{"compound": "TiGeN2O", "space_group": "Cc", "method": "revPBE", "remark": "doubtful: it includes the strain energy of another functional's geometry", "mixing enthalpy with respect to Cmc21 Ti2N2O and Cmc21 Ge2N2O [meV/atom]": 25.26}